DFT results

PBEsol run on yttrium niobate [P2/c] finished: lowest optical phonon at the zone centre (negative if imaginary) = 142.7 cm⁻¹, mean electronic relative permittivity = 4.983, long-wavelength refractive index (mean over directions) = 2.232
HSE06 run on Zn2Hg3Te5 [I-4m2], +2.4% uniaxial deformation along [001], cell otherwise fixed finished: computed band gap = 0.54 eV
r2SCAN run on Ni3CoLa4Ca2 [Cm], ε_biax = -1% in the (001) plane finished: lattice constant a = 8.043 Å, lattice constant b = 7.672 Å, lattice constant c = 8.768 Å, density = 5.491 g/cm³, mean distance to the nearest neighbour = 2.853 Å, shortest distance from Ca to its first shell of neighbours = 3.372 Å
LDA run on CuNaC2 [P4/mmm] finished: computed smallest direct gap = 1.104 eV
PBEsol run on Al2Ga3Sb5 [R3m] (remark: without LO-TO splitting) finished: highest zone-center phonon = 323 cm-1
r2SCAN run on strontium pyroantimonate weberite, (001) in-plane biaxial strain of -2.4%, no out-of-plane cell relaxation finished: computed smallest direct gap = 3.082 eV
rev-vdW-DF2 run on Hf2ZrSnS8 [C2/m] (remark: doubtful: it includes the strain energy of another functional's geometry) finished: formation energy = -1.38 eV/atom
WC run on PbSrN2 [I-42d] finished: formation energy = -0.19 eV/atom
PBEsol run on K2SnGeTe4 [Fmm2] finished: computed smallest direct gap = 0.265 eV
HSE12s run on NiTaSi4 [R-3m] finished: computed band gap = 0.00 eV
rMS-RPBEl run on PdNiLaAs2 [I-4m2], (110) in-plane biaxial strain of +1.5%, no out-of-plane cell relaxation finished: density of states within about 0.2 eV of the Fermi level = 0.428 states/eV per atom, energy relative to the unstrained cell = 5.622 meV/atom, mean in-plane stress, positive in tension = 3.209 GPa
LAK run on SnPb2STe2 [P3m1], at 1.5 GPa finished: computed band gap = 1.03 eV